Calculated properties

Task: estimate the HSE06 ΔSCF on r²SCAN geometries result for amorphous 1:3:2 indium-gallium-zinc oxide (pristine, quenched model 8) (remark: such values missed their lab check; a learned potential made the glass).
Answer: change in the mean O 1s − In 3d binding energy difference relative to crystalline In₂O₃ 0.28 eV, shift in the mean binding-energy separation (O 1s minus Ga 2p) with respect to crystalline β-Ga₂O₃ -0.09 eV and change in the mean O 1s − Zn 2p binding energy difference relative to crystalline ZnO -0.23 eV

Q: What does r2SCAN meta-GGA give for a Ga atom (bonded to 5 O; 3.39 Å from the defect) at an O vacancy with one H 3.9 Å away (charge -1; as H on metal; the missing O was bonded to 1 In, 2 Ga and 1 Zn; the metals nearest to the vacant site are Zn at 1.5 Å, Ga at 1.8 Å, Ga at 2.1 Å, Zn at 2.6 Å and In at 3.6 Å) in amorphous 2:3:1 indium-gallium-zinc oxide (remark: such values missed their lab check; a learned potential made the glass; metals trap two of the electrons, and in HSE06 such forms are almost never as stable as charge +1)?
A: The gallium-71 quadrupolar coupling C_Q is -28.7 MHz and the EFG asymmetry parameter η is 0.72.

Q: What does harmonic transition-state theory on optB88-vdW//rev-vdW-DF2 give for the elementary step SiCl₄* → SiCl₃* + Cl* on the Co/Si-terminated CoSi(100) surface precovered by 2.6 acac nm⁻² (1.56 nm² cell, acac: acetylacetonate) (remark: the same calculation in rev-vdW-DF2 missed its lab check on clean surfaces' barriers; may be too fast, as any rise to the separated fragments isn't counted)?
A: The log10(k_f/s⁻¹) at 200 °C is -1.4, the log10(k_f/s⁻¹) at 300 °C is 1.2, the log10(k_f/s⁻¹) at 400 °C is 3.0 and the common logarithm of the reaction probability per surface collision from the gas phase at 300 °C, layer blocking not included is -9.6.

Q: What does r²SCAN+rVV10 give for an unsupported 8-cation-layer Hf₀.₅Zr₀.₅O₂ (011) slab cleaved from the monoclinic P21/c phase (alternating Hf and Zr planes, 3 NH₃ adsorbed per 38 Å² cell on each surface) (remark: not checked against measurements; sensitive to the arrangement of H)?
A: The effective coordination number CN_eff for cation plane 1, starting from the termination with the higher vacuum level is 6.7, the effective coordination number CN_eff for cation plane 2, starting from the termination with the higher vacuum level is 6.7, the effective coordination number CN_eff for cation plane 3, starting from the termination with the higher vacuum level is 6.7, the effective coordination number CN_eff for cation plane 4, starting from the termination with the higher vacuum level is 6.7, the effective coordination number CN_eff for cation plane 5, starting from the termination with the higher vacuum level is 6.7 and the effective coordination number CN_eff for cation plane 6, starting from the termination with the higher vacuum level is 6.7.